Simulation summary

## Al₃Ag₅Se₆I₂ (I-43m, no. 217)
a learned potential, on slabs that it relaxed and DFT didn't results
area-weighted surface energy of the Wulff shape (MLIP-relaxed slabs, no DFT relaxation): 0.50 J m-2
surface area share of the dominant form in the equilibrium morphology (slabs relaxed by ML potential, not DFT): 84 %
equilibrium crystal shape (ECS) flatness (slabs relaxed by ML potential, not DFT): 1
elongation of the equilibrium crystal shape from slabs relaxed with a machine-learned potential rather than DFT: 1
Wulff shape sphericity (MLIP-relaxed slabs, no DFT relaxation): 0.93

## Ti₂La₂Na₂GeO₁₀ (I4/mmm, no. 139), face: (0 0 1)
a learned potential, on slabs that it relaxed and DFT didn't results
area-weighted surface energy of the Wulff shape (MLIP-relaxed slabs, no DFT relaxation): 0.87 J m-2
surface area share of the dominant form in the equilibrium morphology (slabs relaxed by ML potential, not DFT): 56 %
equilibrium crystal shape (ECS) flatness (slabs relaxed by ML potential, not DFT): 2.28
elongation of the equilibrium crystal shape from slabs relaxed with a machine-learned potential rather than DFT: 1
Wulff shape sphericity (MLIP-relaxed slabs, no DFT relaxation): 0.78
relative area of the {001} form in the equilibrium morphology (slabs optimised with a machine-learning force field, not by DFT): 56 %

## In₂MgK₂Cs₂As₄ (Pccm, no. 49)
a learned potential, on slabs that it relaxed and DFT didn't results
area-weighted surface energy of the Wulff shape (MLIP-relaxed slabs, no DFT relaxation): 0.20 J m-2
surface area share of the dominant form in the equilibrium morphology (slabs relaxed by ML potential, not DFT): 48 %
equilibrium crystal shape (ECS) flatness (slabs relaxed by ML potential, not DFT): 1.14
elongation of the equilibrium crystal shape from slabs relaxed with a machine-learned potential rather than DFT: 3.36
Wulff shape sphericity (MLIP-relaxed slabs, no DFT relaxation): 0.70

## Fe₄Ni₅S₄ (I4/m, no. 87)
a learned potential, on slabs that it relaxed and DFT didn't results
area-weighted surface energy of the Wulff shape (MLIP-relaxed slabs, no DFT relaxation): 0.98 J m-2
surface area share of the dominant form in the equilibrium morphology (slabs relaxed by ML potential, not DFT): 49 %
equilibrium crystal shape (ECS) flatness (slabs relaxed by ML potential, not DFT): 1
elongation of the equilibrium crystal shape from slabs relaxed with a machine-learned potential rather than DFT: 1.38
Wulff shape sphericity (MLIP-relaxed slabs, no DFT relaxation): 0.91

## molybdenite (MoS₂) (P6₃/mmc, no. 194)
a learned potential, on slabs that it relaxed and DFT didn't results
area-weighted surface energy of the Wulff shape (MLIP-relaxed slabs, no DFT relaxation): 0.53 J m-2
surface area share of the dominant form in the equilibrium morphology (slabs relaxed by ML potential, not DFT): 77 %
equilibrium crystal shape (ECS) flatness (slabs relaxed by ML potential, not DFT): 7.38
elongation of the equilibrium crystal shape from slabs relaxed with a machine-learned potential rather than DFT: 1
Wulff shape sphericity (MLIP-relaxed slabs, no DFT relaxation): 0.53

## AgSbSe2 (Pnma)
a learned potential, on slabs that it relaxed and DFT didn't results
area-weighted surface energy of the Wulff shape (MLIP-relaxed slabs, no DFT relaxation): 0.37 J m-2
surface area share of the dominant form in the equilibrium morphology (slabs relaxed by ML potential, not DFT): 30 %
equilibrium crystal shape (ECS) flatness (slabs relaxed by ML potential, not DFT): 1.03
elongation of the equilibrium crystal shape from slabs relaxed with a machine-learned potential rather than DFT: 1.08
Wulff shape sphericity (MLIP-relaxed slabs, no DFT relaxation): 0.93

## AlSc₄N₂Cl (P6₃/mmc, no. 194), face: (0 0 1)
a learned potential, on slabs that it relaxed and DFT didn't results
area-weighted surface energy of the Wulff shape (MLIP-relaxed slabs, no DFT relaxation): 0.71 J m-2
surface area share of the dominant form in the equilibrium morphology (slabs relaxed by ML potential, not DFT): 67 %
equilibrium crystal shape (ECS) flatness (slabs relaxed by ML potential, not DFT): 3.75
elongation of the equilibrium crystal shape from slabs relaxed with a machine-learned potential rather than DFT: 1
Wulff shape sphericity (MLIP-relaxed slabs, no DFT relaxation): 0.67
relative area of the {001} form in the equilibrium morphology (slabs optimised with a machine-learning force field, not by DFT): 67 %

## NdTaO4 (P21/c)
a learned potential, on slabs that it relaxed and DFT didn't results
area-weighted surface energy of the Wulff shape (MLIP-relaxed slabs, no DFT relaxation): 1.02 J m-2
surface area share of the dominant form in the equilibrium morphology (slabs relaxed by ML potential, not DFT): 30 %
equilibrium crystal shape (ECS) flatness (slabs relaxed by ML potential, not DFT): 1.08
elongation of the equilibrium crystal shape from slabs relaxed with a machine-learned potential rather than DFT: 1.07
Wulff shape sphericity (MLIP-relaxed slabs, no DFT relaxation): 0.91

## Sn₄Sb₃ (R-3m, no. 166)
a learned potential, on slabs that it relaxed and DFT didn't results
area-weighted surface energy of the Wulff shape (MLIP-relaxed slabs, no DFT relaxation): 0.59 J m-2
surface area share of the dominant form in the equilibrium morphology (slabs relaxed by ML potential, not DFT): 37 %
equilibrium crystal shape (ECS) flatness (slabs relaxed by ML potential, not DFT): 1.08
elongation of the equilibrium crystal shape from slabs relaxed with a machine-learned potential rather than DFT: 1
Wulff shape sphericity (MLIP-relaxed slabs, no DFT relaxation): 0.95

## CaF₂ (P-62m, no. 189)
a learned potential, on slabs that it relaxed and DFT didn't results
area-weighted surface energy of the Wulff shape (MLIP-relaxed slabs, no DFT relaxation): 0.75 J m-2
surface area share of the dominant form in the equilibrium morphology (slabs relaxed by ML potential, not DFT): 49 %
equilibrium crystal shape (ECS) flatness (slabs relaxed by ML potential, not DFT): 1
elongation of the equilibrium crystal shape from slabs relaxed with a machine-learned potential rather than DFT: 1.11
Wulff shape sphericity (MLIP-relaxed slabs, no DFT relaxation): 0.94

## Mo
a learned potential, on slabs that it relaxed and DFT didn't results
area-weighted surface energy of the Wulff shape (MLIP-relaxed slabs, no DFT relaxation): 3.57 J m-2
surface area share of the dominant form in the equilibrium morphology (slabs relaxed by ML potential, not DFT): 45 %
equilibrium crystal shape (ECS) flatness (slabs relaxed by ML potential, not DFT): 1
elongation of the equilibrium crystal shape from slabs relaxed with a machine-learned potential rather than DFT: 1
Wulff shape sphericity (MLIP-relaxed slabs, no DFT relaxation): 0.97